LAK on r²SCAN geometries run on amorphous InGaZnO4 quenched at 270 K/ps, O atom (bonded to 2 In, 1 Ga and 1 Zn; 3.82 Å from the defect) at an O vacancy (charge 0; the missing O was bonded to 3 In and 1 Ga; nearest metals In at 1.5 Å, In at 2.1 Å, In at 2.4 Å, Ga at 2.8 Å and In at 3.7 Å) (remark: such values missed their lab check; a learned potential made the glass) finished: ¹⁷O quadrupole coupling constant (C_Q) = 3.33 MHz